Calculated properties

When the band of the rock of CH3 bonded to Si (the higher in wavenumber of 2 such; 2 modes per cell) at the reacting site after the step O-H* + O-SiMe2(NMe2)* → (O)2SiMe2* + HNMe2 (earlier: SiMe2(NMe2)2 binds at O-H and loses NMe2 as HNMe2) on amorphous InGaZnO₄ surface with 6.9 OH groups per nm² (supercell cross-section 1.2 nm²) is calculated with rev-vdW-DF2 (remark: such values missed their lab check in r2SCAN+rVV10; one small patch, and a learned potential made the glass; the product may have lower forms), the harmonic wavenumber (intensity-weighted mean) is 814 cm-1.
We ran r2SCAN+rVV10 on the band of the Si-Cl stretch of Cl bonded to Si (2 modes per cell) at the reacting site after the step HfCl3* → HfCl2* + Cl* (earlier: HfCl4 dissociates at its bond to Cl) on bare Si(100), with buckled dimers (p(2×2)) (1.2 nm² cell) (remark: the product may have lower forms) and found that its harmonic wavenumber of the band's lowest mode is 524 cm-1 and its harmonic wavenumber of the band's highest mode is 532 cm-1.
We ran rev-vdW-DF2 on isolated W_ad on H:Ge(100)-(2×1) (one Ge–H bond per dimer atom) (surface reaction allowed) (remark: the same calculation in r2SCAN+rVV10 missed its lab check; an atom lies within the surface; it reacts with the surface, and a lower structure may well be missing) and found that its binding energy against the free atom (positive if bound) is 5.99 eV.
When the reaction Zr(dmae)* + F* + Hdmae(g) → Zr(dmae)2* + HF(g) (dmae = 2-dimethylaminoethoxide) at the added Zr atom (originally bonded to 6 F) on β-ZrF4(100) with one added ZrF4 unit (1.54 nm² cell) is calculated with rev-vdW-DF2//r2SCAN+rVV10 (remark: not checked against measurements), the reaction energy of the ligand's uptake is -0.38 eV.
When an interface-adjacent O vacancy for o-HfO₂(100) on a-SiO₂ (distance to interface 1 = 4.4 Å, in a-SiO₂, Si coordination number 2) is calculated with HSE06 (remark: one site in one model; shallow levels aren't counted), the stable charge with the Fermi level at the VBM of orthorhombic HfO2 is 2 e and the stable charge with the Fermi level at the CBM of orthorhombic HfO2 is 0.00 e.
When adsorbed SiHCl₂ on the Si-terminated tetragonal-phase MoSi₂(112) slab with a preadsorbed C₆H₆ coverage of 1.8 nm⁻² (cell cross-section 1.65 nm^2) is calculated with rev-vdW-DF2 (remark: this method missed its lab check on clean surfaces; an adsorbed state may be short-lived; the clean surface's cell may differ in width), the change in adsorption energy from the clean surface (positive if weaker) is 0.01 eV.
We ran HSE06 on r2SCAN+rVV10 geometries on a Pca2_1 ZrO₂ (100) slab in vacuum (6 cation layers) (polar axis along c, 2 O replaced by NH on each surface per 26 Å² cell) (remark: not checked against measurements; the bare film is only metastable; sensitive to the arrangement of H) and found that its change in ionisation energy from the bare film (from the bulk band edge, mean of both faces) is -1.96 eV.
We ran PBEsol on HSE06 geometries on a vacancy–Zn defect pair (V_{O}–Zn_{Al}) in α-aluminium oxide (charge 0, spin 1/2, about C1 symmetry, nucleus: Al with 5 O at 1.79 to 1.98 Å, 2.79 Å from the atom with the most spin) (remark: the isotropic part lacks core polarization) and found that its isotropic ²⁷Al hyperfine coupling a is 30.4 MHz and its axial ²⁷Al hyperfine coupling b (A∥ = a + 2b) is 4.88 MHz.
When the reaction Si2H6(g) → SiH3* + SiH3* (dissociative adsorption) at the two atoms of one dimer (bare Ge and bare Ge) on pseudomorphic Ge₀.₈₇₅Sn₀.₁₂₅(001)-2×1 on the Ge lattice (−1.9% strain), with co-adsorbed H on sites surrounding the reaction site (periodic surface cell, 2.56 nm²) is calculated with transition-state theory on RPBE//r2SCAN+rVV10 (remark: r2SCAN+rVV10 missed its lab check on barriers; one random arrangement of the alloy), the log10 of the rate of crossing the barrier in s⁻¹ (from the gas at 1 Torr, per free site, 300 °C) is -7.1, the log10 of the rate of crossing the barrier in s⁻¹ (from the gas at 1 Torr, per free site, 400 °C) is -5.8 and the log10 of the rate of crossing the barrier in s⁻¹ (from the gas at 1 Torr, per free site, 500 °C) is -4.9.
When surface-bound Al(CH₂CHCH₂)I on aluminum-terminated NiAl(100) is calculated with rev-vdW-DF2, the work function change on adsorption (one adsorbate per 1.0 nm²) is 0.08 eV and the highest harmonic wavenumber of the adsorbate is 2937 cm-1.
When S on O's site next to Zr on Hf's site in monoclinic HfO2 [P21/c] (charge +1, spin 1/2, on the O site with 3 Hf at a mean 2.08 Å, about C1 symmetry, nucleus: O with 3 Hf at 2.08 to 2.14 Å, 2.58 Å from the atom with the most spin) is calculated with HSE06 (remark: this charge is never the stable one), the principal ¹⁷O hyperfine value (smallest in size) is -1.31 MHz, the principal ¹⁷O hyperfine value (middle in size) is -1.53 MHz, the principal ¹⁷O hyperfine value (largest in size) is -14.9 MHz and the core-polarization part of the isotropic ¹⁷O hyperfine coupling is 3.50 MHz.
We ran r2SCAN on gallium antimonide [F-43m, #216] (relaxed (111)[11-2] shear, constant hydrostatic P = 4 GPa, stress and strain measured from the pressurized state) (remark: not checked against measurements) and found that its ideal shear strength (first peak of the true stress) is 3.67 GPa and its engineering shear strain at the peak stress is 26.3 %.
We ran RPBE on rescaled r2SCAN geometries on the Rh-N pair (Rh on Cu's site and interstitial N) in copper [Fm-3m, #225] (supercell of 108 sites, pair distance 1.93 Å, 4 shared host neighbours, N with 5 neighbouring Cu) (remark: not checked against measurements) and found that its binding energy (positive if they attract) is 0.158 eV.
We ran harmonic transition-state theory on rev-vdW-DF2 on the H-transfer step from adsorbed CH₂CCHC to the Ir(100) surface, CH₂CCHC* → CHCCHC* + H* (remark: this method missed its lab check on barriers) and found that its log10 of the forward rate constant in s⁻¹ (200 °C) is 12.9, its log10 of the forward rate constant in s⁻¹ (300 °C) is 12.9, its log10 of the forward rate constant in s⁻¹ (400 °C) is 12.9 and its log10 of the backward rate constant in s⁻¹ (300 °C, per site at unit coverages) is 6.7.
We ran HSE06 + transition-state theory with a kT/h prefactor on O vacancy close to the Si(001)/SiO₂ interface (0.1 Å into the Si from interface 1, total charge +1, reaction: Si-H-Si → Si-Si + H on a nearby anion) (remark: one path at one site in one model; more than one step, with one saddle converged; not checked against measurements) and found that its log10 of the zero-point-corrected forward rate per second (at 125 °C) is -3.2 and its log10 of the zero-point-corrected forward rate per second (at 400 °C) is 3.6.
We ran binary-encounter-Bethe (BEB) theory on G0W0 levels//ωB97X-D3(BJ) on gaseous Rh(MeCp)(C2H4) (name: (ethylene)(methylcyclopentadienyl)rhodium) (remark: not checked against measurements) and found that its peak total electron-impact ionization cross section is 29.1 Å² and its electron energy at the peak of the ionization cross section is 70 eV.